Calculated properties

* As4CaCu2La2Pb2 (P-3m1, no. 164): DFT-r2SCAN atomic volume 25.1 Å^3/atom
* Al8Fe4Hf (I4/mmm, no. 139): DFT-r2SCAN calculated bandgap 0.00 eV
* copper zinc silicon sulfide (Pmn21, no. 31): the study of doping limits (r²SCAN+rVV10, against HSE06's band edges) n-type doping limit below the CBM 1.533 eV, p-type dopability limit above the valence band edge 0.12 eV
* Cu2GeSeTe3Zn (Cm, no. 8): DFT-HSE06 Nv*K* for holes (HSE06) 1.0, smallest eigenvalue of the HSE06 hole effective mass tensor 0.20 m_e, largest principal hole effective mass (HSE06) 1.03 m_e, smallest HSE06 direct gap between the top two valence bands near the band edge 0.06 eV, assured p-type complexity factor at the HSE06 level 1.0, assured DOS mass md* for holes from HSE06 0.36 m_e